1. Sc5Li3S8 [R-3m]: r2SCAN+rVV10 shear modulus of elasticity 55 GPa, elastic modulus 133 GPa
2. Al2Te5 [I4/m]: r2SCAN+rVV10 ΔHf -0.39 eV per atom
3. PdIrB [Fdd2]: r²SCAN calculated density 13.82 g/cm³, energy relative to competing phases -52 meV per atom, cohesive energy per atom 6.09 eV per atom, DOS(EF) 0.41 per eV per atom
4. Ga4Al2O9 [C2/m]: r²SCAN calculated energy gap 3.64 eV
5. Sr5Bi3N [I4/mcm]: r2SCAN+rVV10 bulk modulus B 31 GPa
6. ZnMgK2F6 [Fm-3m]: HSE06 calculated direct band gap 8.27 eV
7. ZnHf(310) slab [Pm-3m]: r²SCAN surface energy per unit area 2.14 J m-2
8. Ti7ZrCr8F48 [I4/mmm]: r2SCAN+U magnetic moment 0.00 Bohr magnetons per atom
9. CuCdAlTe3 [C2221]: HSE06 calculated direct band gap 1.89 eV, calculated band gap in the presence of spin-orbit coupling 1.66 eV, calculated density 5.40 g/cm³, energy relative to competing phases 14 meV per atom
10. ZnCo2Zr2(011) slab [Immm]: r²SCAN surface energy per unit area 2.06 J m-2
11. BeMg3S4 [I-42m]: r²SCAN ΔHf -1.51 eV per atom
12. Sr3Tl2O6 [Pbam]: r²SCAN calculated density 7.24 g/cm³, energy relative to competing phases 5 meV per atom, cohesive energy per atom 4.45 eV per atom
13. Ag2SrGeS4 [I222]: HSE06 with spin-orbit coupling where it matters, averaged at 300 K, over all directions HSE06 mean hole effective mass mh* 0.43 mₑ
14. Mg4Li10O9 [P42/nmc]: r²SCAN ion-clamped dielectric constant (r²SCAN) 2.80
15. HgAgMg [I4mm]: r²SCAN shear modulus of elasticity 22 GPa, elastic modulus 61 GPa
16. AgC6F5 [Cmcm]: r2SCAN+rVV10 calculated density 3.03 g/cm³, energy relative to competing phases 391 meV per atom, cohesive energy per atom 5.16 eV per atom
17. Cs2NaGdI6 [Fm-3m]: r²SCAN shear modulus of elasticity 7 GPa, elastic modulus 19 GPa
18. β-Si3N4, tellurium substituting for silicon (TeSi): the study of a defect in HSE06 (with r2SCAN's lattice and size correction) HSE06 donor charge transition level below the conduction band minimum 4.22 eV, acceptor transition level of the defect above the valence band maximum (HSE06) 3.57 eV, HSE06 depth of the defect's deepest level from the nearer band edge 2.20 eV
19. Ni2W [Immm]: r²SCAN r²SCAN adsorption energy of H -0.85 eV, r²SCAN adsorption energy of O -0.97 eV, r2SCAN adsorption energy of H relative to that of O 0.12 eV
20. Ba3Sb2O [Pbam], (130) surface: r2SCAN+rVV10 (remark: may be polar) surface energy per unit area 0.69 J m-2
21. HfCrTe4 [P2/m]: r2SCAN+rVV10, from the Fermi surface ⟨ħω_p⟩ 3.13 eV
22. La2Zr2O7 [Fd-3m]: derived from a search for surface states (r2SCAN) (remark: a learned potential puts a cut that couldn't be used 0.40 J/m² lower) surface band gap as a percentage of the bulk gap at the semi-local level 53 %
23. V24GaBi7O72 [C2]: r²SCAN calculated energy gap 2.55 eV
24. Sc4GeSe3(100) slab [I4/mmm]: RPBE ΔE_ads of undissociated N2 at the RPBE level -0.21 eV
25. Pt3Sc2Sr(102) slab [Pnma]: r²SCAN (remark: on (102), S next to Sr, H to Pt) H2S dissociated-state energy with the fragments next to each other (r2SCAN meta-GGA) -2.50 eV
26. Co24CS32 [R-3m], no spin: r²SCAN calculated density 5.07 g/cm³, cohesive energy per atom 4.19 eV per atom, DOS(EF) 0.598 per eV per atom
27. Rh4Ru(01-18) slab [R-3m]: r²SCAN surface energy per unit area 2.51 J m-2
28. Sn2Nb3TiC2 [P3m1]: r²SCAN shear modulus of elasticity 81 GPa, elastic modulus 206 GPa
29. AlTm2Te [Cmcm]: r²SCAN calculated density 7.90 g/cm³, energy relative to competing phases -24 meV per atom, DOS(EF) 0.57 per eV per atom
30. Cd4Ta2O9 [P-3c1], (0001) surface: HSE06, as a correction to r2SCAN electron affinity (EA) from the HSE06 hybrid functional 2.52 eV, HSE06 ionisation potential (IP) for the lowest-energy facet 6.39 eV
31. TlCa3N(111) slab [Pm-3m]: PBEsol (remark: perhaps lowered by a distortion) surface energy per unit area 0.85 J m-2
32. Ti3Pd12Hg [P4/mmm]: r²SCAN ΔHf -0.56 eV per atom